Within non-SCC DFTB (tight binding), SiO2 (space group P1) (-2.4% biaxial strain in the (001) plane) is found to have a strain-induced change in total energy of 3.161 meV atom⁻¹ and an average of the two in-plane principal stresses (tension taken as positive) of -1.331 GPa.